DFT results

Eu1 Ge1 K1 S4 (space group P2_1) | revPBE+D3 | spin moment of Eu 6.38 μB
Eu2 O12 W3 (space group C2/c) | B3LYP | spin moment of Eu 5.90 μB
EuVO4 (space group I41/amd) | r2SCAN | spin moment of Eu 5.95 μB
Cd1 Eu1 Ge1 S4 (space group Ama2) | RPBE | spin moment of Eu 6.84 μB